Computed values

[DFT-PBEsol] K3Cu3Sb2 in R-3m: G_VRH = 11.30 GPa, isotropic Young's modulus in the Voigt–Reuss–Hill (VRH) scheme = 29.08 GPa, C11 = 38.69 GPa, C12 = 13.91 GPa, C13 = 14.20 GPa
[PET-OMat-S+D3(BJ) (machine-learned potential)] In3GaB2Sb6 in No. 156: G_VRH = 18.99 GPa, isotropic Young's modulus in the Voigt–Reuss–Hill (VRH) scheme = 50.59 GPa, C11 = 69.94 GPa, C12 = 29.36 GPa, C13 = 39.22 GPa, C33 = 111.5 GPa
[PET-OMat-S (machine-learned potential)] RuNi3Al4 in No. 229: G_VRH = 79.45 GPa, isotropic Young's modulus in the Voigt–Reuss–Hill (VRH) scheme = 206.4 GPa, C11 = 227.6 GPa, C12 = 143.3 GPa, C44 = 121.3 GPa, Poisson's ratio from the Hill-averaged bulk and shear moduli = 0.299
[rigid-ion Morse (force field)] Zn6GeO8 in No. 225: G_VRH = 94.57 GPa, isotropic Young's modulus in the Voigt–Reuss–Hill (VRH) scheme = 237.7 GPa, C11 = 261.7 GPa, C12 = 113.6 GPa, C44 = 111.4 GPa, highest Gamma-point phonon wavenumber of the calculated cell = 829.2 cm-1
[DFT-PBEsol] SrCaAgSb in No. 216: G_VRH = 25.32 GPa, isotropic Young's modulus in the Voigt–Reuss–Hill (VRH) scheme = 63.11 GPa, C11 = 78.58 GPa, C12 = 22.88 GPa, C44 = 23.76 GPa, Poisson's ratio from the Hill-averaged bulk and shear moduli = 0.246
[DFT-PBEsol] LuScGe2O7 in No. 5: G_VRH = 48.12 GPa, isotropic Young's modulus in the Voigt–Reuss–Hill (VRH) scheme = 129.3 GPa, Poisson's ratio from the Hill-averaged bulk and shear moduli = 0.344, aggregate compressional wave velocity VP = 6.013 km/s, shear sound speed (polycrystalline) = 2.932 km/s
[SevenNet-l3i5 (machine-learned potential)] K2PdS3 in C2/m: G_VRH = 11.44 GPa, isotropic Young's modulus in the Voigt–Reuss–Hill (VRH) scheme = 31.45 GPa, highest Gamma-point phonon wavenumber of the calculated cell = 274.6 cm-1, Poisson's ratio from the Hill-averaged bulk and shear moduli = 0.375, aggregate compressional wave velocity VP = 4.207 km/s, shear sound speed (polycrystalline) = 1.881 km/s
[SevenNet-l3i5 (machine-learned potential)] MgMo2Rh3 in No. 123: G_VRH = 64.40 GPa, isotropic Young's modulus in the Voigt–Reuss–Hill (VRH) scheme = 171.3 GPa, C11 = 264.5 GPa, C12 = 94.81 GPa, C13 = 140.6 GPa, C33 = 234.1 GPa
[PET-OMat-S+D3(BJ) (machine-learned potential)] NaBeAs in No. 187: G_VRH = 35.25 GPa, isotropic Young's modulus in the Voigt–Reuss–Hill (VRH) scheme = 85.37 GPa, relative energy E_rel (reference: P63/mmc structure) = 21.35 meV/atom, Poisson's ratio from the Hill-averaged bulk and shear moduli = 0.211
[GFN1-xTB (tight binding)] Ga2Al4P3As3 in No. 156: G_VRH = 33.31 GPa, isotropic Young's modulus in the Voigt–Reuss–Hill (VRH) scheme = 85.65 GPa, C11 = 116.7 GPa, C12 = 50.04 GPa, C13 = 32.66 GPa, C33 = 135.4 GPa
[PET-OMat-S (machine-learned potential)] V2C (divanadium carbide) in No. 162: G_VRH = 107.3 GPa, isotropic Young's modulus in the Voigt–Reuss–Hill (VRH) scheme = 279.9 GPa, C11 = 376.6 GPa, C12 = 177.4 GPa, C13 = 162.2 GPa, C33 = 384.8 GPa
[MACE-MPA-0 (machine-learned potential)] Mg6In2C in No. 123: G_VRH = 26.10 GPa, isotropic Young's modulus in the Voigt–Reuss–Hill (VRH) scheme = 65.77 GPa, C11 = 84.07 GPa, C12 = 34.30 GPa, C13 = 29.20 GPa, C33 = 62.82 GPa
[hybrid DFT (HSE06)] Mn2FeGa in F-43m (remark: doubtful): G_VRH = 36.56 GPa, isotropic Young's modulus in the Voigt–Reuss–Hill (VRH) scheme = 94.29 GPa, C11 = 86.81 GPa, C12 = 68.64 GPa, C44 = 83.27 GPa, Poisson's ratio from the Hill-averaged bulk and shear moduli = 0.290
[PET-OMAD-S (machine-learned potential)] Sc4Sb3Se in Pm-3m: G_VRH = 42.02 GPa, isotropic Young's modulus in the Voigt–Reuss–Hill (VRH) scheme = 105.7 GPa, C11 = 181.0 GPa, C12 = 18.72 GPa, C44 = 26.16 GPa, Poisson's ratio from the Hill-averaged bulk and shear moduli = 0.258
[DFT-PBEsol] In4AlAs5 in No. 160: G_VRH = 28.15 GPa, isotropic Young's modulus in the Voigt–Reuss–Hill (VRH) scheme = 72.70 GPa, C11 = 100.9 GPa, C12 = 39.71 GPa, C13 = 33.07 GPa, C33 = 109.2 GPa
[PET-OMat-S (machine-learned potential)] In5N3Sb2 in No. 166: G_VRH = 22.21 GPa, isotropic Young's modulus in the Voigt–Reuss–Hill (VRH) scheme = 60.21 GPa, C11 = 130.6 GPa, C12 = 68.26 GPa, C13 = 35.76 GPa, C33 = 100.9 GPa
[PET-MAD-S 1.6 (machine-learned potential)] B5N3P2 in Imm2: G_VRH = 224.0 GPa, isotropic Young's modulus in the Voigt–Reuss–Hill (VRH) scheme = 510.5 GPa, Poisson's ratio from the Hill-averaged bulk and shear moduli = 0.140, theoretical Vickers hardness (Hv, empirical model) = 33.82 GPa, aggregate compressional wave velocity VP = 12.77 km/s, shear sound speed (polycrystalline) = 8.264 km/s
[DFT-PBEsol] KBa2TaO5 in No. 71: G_VRH = 29.48 GPa, isotropic Young's modulus in the Voigt–Reuss–Hill (VRH) scheme = 79.71 GPa, Poisson's ratio from the Hill-averaged bulk and shear moduli = 0.352, aggregate compressional wave velocity VP = 4.575 km/s, shear sound speed (polycrystalline) = 2.188 km/s
[PET-OMAD-S (machine-learned potential)] W4Si3Ge5 in No. 44: G_VRH = 149.1 GPa, isotropic Young's modulus in the Voigt–Reuss–Hill (VRH) scheme = 357.0 GPa, highest Gamma-point phonon wavenumber of the calculated cell = 353.9 cm-1, WSi2–WGe2 mixing energy (I4/mmm endmembers as reference) = 18.89 meV/atom, Poisson's ratio from the Hill-averaged bulk and shear moduli = 0.197, aggregate compressional wave velocity VP = 5.883 km/s
[MACE-MPA-0 (machine-learned potential)] Ca2TlIO6 in R3: G_VRH = 28.34 GPa, isotropic Young's modulus in the Voigt–Reuss–Hill (VRH) scheme = 76.04 GPa, C11 = 125.7 GPa, C12 = 67.92 GPa, C13 = 56.82 GPa, C33 = 109.2 GPa
[MACE-MPA-0 (machine-learned potential)] Ta7Pt in No. 139: G_VRH = 64.33 GPa, isotropic Young's modulus in the Voigt–Reuss–Hill (VRH) scheme = 177.3 GPa, C11 = 342.4 GPa, C12 = 183.9 GPa, C13 = 209.4 GPa, C33 = 290.8 GPa
[PET-OMat-S+D3(BJ) (machine-learned potential)] InGa2AlO6 in R-3: G_VRH = 92.58 GPa, isotropic Young's modulus in the Voigt–Reuss–Hill (VRH) scheme = 235.5 GPa, C11 = 361.4 GPa, C12 = 141.4 GPa, C13 = 73.76 GPa, C33 = 277.9 GPa
[rVV10] Sc2Si4O11 in No. 2: G_VRH = 29.27 GPa, isotropic Young's modulus in the Voigt–Reuss–Hill (VRH) scheme = 76.45 GPa, Poisson's ratio from the Hill-averaged bulk and shear moduli = 0.306
[SevenNet-l3i5 (machine-learned potential)] SrGa2Ge2O8 in P-3: G_VRH = 29.73 GPa, isotropic Young's modulus in the Voigt–Reuss–Hill (VRH) scheme = 79.23 GPa, C11 = 136.1 GPa, C12 = 72.71 GPa, C13 = 46.91 GPa, C33 = 113.0 GPa